Crystal; Symmetry; System; Method; Remark; Result
zinc-blende AlSb; -; substitutional Ni impurity at the Al site; HSE06; "may be too deep; unreliable, as a larger cell changes the relaxation energy greatly; this method missed its lab check on levels"; average phonon energy ⟨ħω⟩ for hole trapping at a defect of charge -2 26 meV
zinc-blende BP; F-43m; Ta on B's site; DD-RSH-CAM; "a charge may not be stable; unreliable, as a larger cell changes the relaxation energy greatly"; average phonon energy ⟨ħω⟩ for electron trapping at a defect of charge +1 26 meV
diamond-cubic Ge; No. 227; K on a lattice site; r2SCAN with HSE06 band edges; "an unsure finite-size correction; a charge may not be stable; not converged with the cell's size; unreliable, as a larger cell changes the relaxation energy greatly; this method missed its lab check on levels"; average phonon energy ⟨ħω⟩ for hole trapping at a defect of charge -2 16 meV
zinc-blende GeSi; F-43m; Na on Ge's site; r2SCAN with HSE06 band edges; "not converged with the cell's size; unreliable, as a larger cell changes the relaxation energy greatly"; average phonon energy ⟨ħω⟩ for hole trapping at a defect of charge -2 25 meV